Calculated properties

compound	system	functional	remark	result
bare (100) face of TiN	surface Ti atom (bonded to 5 N, and to Cl of the adsorbate; 0.1 Å below the adsorbate-free surface's top heavy atom; one of 4 alike) beside the adsorbed product of the step Si2Cl6 → SiCl3* + SiCl3* (SiCl3 = trichlorosilyl), coverage 0.86 per nm²	r2SCAN+rVV10	the product may have lower forms	Ti-N bond length (min) 2.06 Å; longest Ti-N bond distance 2.13 Å; Ti(surface)-Cl(adsorbate) bond distance 2.70 Å
clean (001)-oriented C54 TiSi2 surface	Ti atom (bonded to 4 N, and to 2 Si of the surface) of intact adsorbed Ti(NMe2)4, coverage 0.64 per nm²	r2SCAN+rVV10	the thin slab distorts; the surface is metastable, as it has a lower form; partly dissociated, with a bond stretched by over 18%	Ti-N bond length (min) 1.96 Å; longest Ti-N bond distance 2.33 Å; shortest Ti–Si_surf bond distance 2.70 Å; longest Ti–Si bond length to the surface 2.73 Å; height z (z = 0 at the top heavy atom of the adsorbate-free surface) 2.3 Å